formula & symmetry & system & theory & remark & result \\
\hline
orthorhombic WMoTe$_{4}$ & Pmn2$_{1}$, No. 31 & - & MACE-MPA-0 (machine-learned potential) & doubtful: it includes the strain energy of another functional's geometry & ΔE$_{f}$ -0.18 eV atom⁻¹ \\
trigonal Ge$_{2}$Sn & P$\bar{3}$m1, No. 164 & (11$\bar{2}$0) facet, film thickness: 4.2 Å, termination: H & r2SCAN & doubtful: it includes the strain energy of another functional's geometry & γ (relative to bulk and molecular H$_{2}$) 0.358 J/m2 \\